Simulation summary

formula	space group	method	θD from elastic constants [K]
TiAlC₂	P4/mmm	HSE06	821.1
LiScSnPbO₆	R3	PBEsol	440.4
Pt₃Tl	Pm3̄m	PET-OMAD-S (machine-learned potential)	212.5
SrMgPd₂	R3̄m	PBEsol	244.8
YTi₂AlC	P4/mmm	PET-OMAD-S (machine-learned potential)	551.1
NbW₃	P4/mmm	HISS	370.8
Rh₂GeSb	Pmc2₁	PBEsol	357.5
Na₂CdSTe	P3m1	rVV10	206.5
Zr₂W₂C₃	Imm2	PBEsol	528.9
HfSn₃Zr₄O₂	Fmmm	PBEsol	316.6
Ba2Cd2O2SeTe	P3m1	PBEsol	207.1
W₂Cr₃Si	Amm2	PBEsol	428.5
BaSrAuAg	F4̄3m	PBEsol	156.4
WRu₂Ir	Ama2	PBEsol	483.5
BaPdSb	P6̄m2	PBEsol	186.3
Ta₂WMoC₄	Amm2	PBEsol	580.9